Q: What does ωB97M-V//r2SCAN+rVV10 give for the reaction NH3(g) + C2H5* → NH2* + C2H6(g) (exchange with a surface group; the molecule's H atom bonds to the surface group's C atom, and the rest of the molecule stays on the surface) at a surface Ga atom on otherwise clean GaN(11-20) (a neighbouring N bears H, 1.14 nm² cell) (remark: not checked against measurements; the barrier may be largely the molecule's release from another site)?
A: The TS energy vs. separated reactants is 0.30 eV and the reverse barrier height with respect to the products in their adsorbed state is 0.44 eV.

Q: What does DFT-HSE06 give for an O vacancy near the interface of SiO2 on the polar faces of 4H-SiC (3.5 Å into the amorphous SiO2 from interface 1, the Si face, (0001), of 4H-SiC against SiO2, total charge 0, reaction: Si-Si + HF → Si-F + H-Si) (remark: one path at one site in one model; only one step of a longer route, starting from an intermediate; not checked against measurements)?
A: The initial-state energy relative to the isolated neutral site and gas-phase HF is 0.40 eV, the energy of the transition state with respect to the neutral site plus free HF is 1.23 eV and the final-state energy, EFS, with the bare neutral site and HF in the gas phase as the energy zero is -2.15 eV.